Simulation summary

formula & symmetry & system & experiment & theory & remark & result \\
\hline
Sr$_2$ZrSnO$_6$ & P4/mbm & - & - & SCAN & - & calculated band gap 3.25 eV \\
HfSnS$_4$ & Imma & - & - & vdW-DF & - & direction-averaged hole mass m$_h$ (harmonic mean) 0.358 m₀ \\
Sc2V & P-6m2 & (11-20) surface, 11.7 Å film & - & DFT (PBEsol) & - & surface energy per unit area 1.58 J/m^2 \\
InGaS3 & R3c & (11-20) surface, 6.4 Å film & - & DFT (PBEsol) & - & IP 6.30 eV \\
Laves phase KBi$_2$ & - & neutral interstitial Bi (Bi$_\text{i}$), 24-atom supercell, Bi-rich conditions & - & DFT (PBEsol) & doubtful: it includes the strain energy of another functional's geometry & ΔE$_f$ 2.04 eV \\
SnPtS$_4$ & C2/m & 2D form, 1L & - & DFT (PBE) & - & calculated band gap 1.31 eV \\
MoSiC$_2$(11$\bar{2}$0) surface & P6$_3$mc & 6.2 Å thick layer & - & DFT (PBEsol) & - & surface energy per unit area 2.06 J/m^2 \\
MgSiO$_3$(100) surface & C2/m & 15.6 Å thick layer & bulk MgSiO3 (enstatite, Pbca): band gap 8.8 eV (300 K, normal-incidence specular reflectance) & HSE06@PBE & - & calculated smallest valence-to-conduction band gap at the same k-point 4.955 eV \\
CoAg$_2$Al$_3$ & P3m1 & - & - & DFT (PBEsol) & - & density of states within about 0.4 eV of the Fermi energy 0.587 states/eV per atom; electron spin polarization in an energy window around E$_F$ -24.08 %; largest atomic spin magnetic moment 0.983 μB \\
skutterudite NiP$_3$ & - & neutral vacant P site (Va$_\text{P}$), 32-atom supercell, Ni-rich conditions & - & MACE-MPA-0 (machine-learned potential) & - & ΔE$_f$ 1.15 eV \\
SnSTe & P3m1 & - & - & PBE+D3(BJ) & - & a-axis lattice constant 3.865 Å; lattice parameter c 12.28 Å \\
MoPt2Si3 & Pmc21 & neutral Pt-on-Mo antisite, 24-atom cell & - & vdW-DF-cx & - & density of states within about 0.4 eV of the Fermi energy 0.239 states/eV per atom \\
kesterite Cu$_2$ZnSnSe$_4$ & I$\bar{4}$ & neutral vacant Cu site (Va$_\text{Cu}$) (site 2 of 2), 32-atom supercell, elemental reference states & - & PET-MAD-S 1.6 (machine-learned potential) & - & ΔE$_f$ 0.35 eV \\
W$_2$MoGeSi$_5$(010) surface & Cm & 9.2 Å thick layer & - & WC & doubtful: it includes the strain energy of another functional's geometry & surface energy per unit area 2.33 J/m^2 \\
Cu$_2$GaBSe$_4$ & I$\bar{4}$ & - & - & DFT-LDA & - & direction-averaged hole mass m$_h$ (harmonic mean) 0.326 m₀ \\
Pb2CdS2Se & P-3m1 & (10-10) surface, 7.1 Å film & - & PW91 & - & IP 5.07 eV \\
Sc$_2$Ge$_2$Se$_3$S$_2$ & P$\bar{3}$m1 & - & - & rVV10 & doubtful: the cell and its end members may not have kept one structure & mixing enthalpy with respect to P$\bar{3}$m1 Sc$_2$Ge$_2$Se$_5$ and P$\bar{3}$m1 Sc$_2$Ge$_2$S$_5$ 15.40 meV/atom \\
HfZr$_3$C$_2$N$_2$ & Cm & S on the N site (S$_\text{N}$) (next to 1 Hf and 5 Zr), with 25% sulfur & - & DFT (PBE) & - & a-axis lattice constant 11.07 Å; unit-cell parameter b 3.339 Å; lattice parameter c 5.791 Å; ⟨d$_{NN}$⟩ (dopant site, 6-fold coordination) 2.496 Å; per-atom volume change ΔV/V$_0$ 5.541 % \\
TaVN2 & Imm2 & (100) surface, 5.8 Å film & - & DFT (PBEsol) & - & WF 3.94 eV \\
IrNiSi$_2$ & Pmc2$_1$ & - & - & DFT (PBE) & - & a-axis lattice constant 3.300 Å; unit-cell parameter b 5.978 Å; lattice parameter c 5.432 Å; density 9.516 g/cc; average distance from each atom to its closest neighbor 2.345 Å; minimum interatomic distance 2.320 Å \\
PdNi$_3$(110) surface & Pmmm & 8.3 Å thick layer & - & WC & - & net magnetization 0.61 Bohr magnetons per atom \\
Pb2HfTiO6 & P4mm & - & - & HSE06 hybrid DFT & - & calculated band gap 3.55 eV \\
ZrTiGeSi3 & C2 & (100) surface, 8.7 Å film & - & DFT (PBEsol) & - & density of states within about 0.2 eV of the Fermi energy 0.473 states/eV per atom \\
cuprite-type Ag$_2$O(111) surface & - & 10.9 Å thick layer & bulk Ag2O (Pn-3m): band gap 1.2 eV (approximate value) & HSEsol & - & calculated smallest valence-to-conduction band gap at the same k-point 1.476 eV \\
TiPtGe$_2$(010) surface & Pmc2$_1$ & 12.9 Å thick layer & - & DFT (PBE) & - & average distance from each atom to its closest neighbor 2.553 Å; slab thickness between the outermost nuclei 11.27 Å; minimum interatomic distance 2.474 Å \\
SrCu$_2$Sb$_2$(100) surface & P4/nmm & 4.5 Å thick layer & - & DFT (PBEsol) & - & density of states within about 0.2 eV of the Fermi energy 0.406 states/eV per atom \\
ZrWTi$_2$C$_4$(11$\bar{2}$0) surface & R$\bar{3}$m & 4.7 Å thick layer & - & PET-OMat-S (machine-learned potential) & - & surface energy per unit area 3.08 J/m^2 \\
reidite (ZrSiO$_4$) & - & - & ZrSiO4 (amorphous): band gap 6.0 eV & DFT (PBEsol) & - & calculated widest DOS gap near the Fermi level E$_F$ 4.042 eV; calculated E$_{LUMO}$ − E$_{HOMO}$ 4.042 eV \\
Mg$_3$P$_2$(111) surface & Pn$\bar{3}$m & 13.8 Å thick layer & - & PW91 & doubtful: it includes the strain energy of another functional's geometry & surface energy per unit area 0.39 J/m^2 \\
InAl$_3$O$_6$ & Cm & neutral vacant O site (Va$_\text{O}$) (next to 3 Al), 30-atom supercell, elemental reference states & - & RPBE & doubtful: it includes the strain energy of another functional's geometry & ΔE$_f$ 6.18 eV \\
BaMoS$_4$(001) surface & I4$_1$/a & 12.2 Å thick layer & - & HSE06@PBE & - & calculated band gap 2.23 eV \\
AgCoO$_2$ & P6$_3$/mmc & Zn on the Co site (Zn$_\text{Co}$), with 8.33% zinc & - & DFT (PBE) & - & a-axis lattice constant 2.908 Å; lattice parameter c 24.80 Å; ⟨d$_{NN}$⟩ (dopant site, 6-fold coordination) 2.084 Å; per-atom volume change ΔV/V$_0$ 1.054 % \\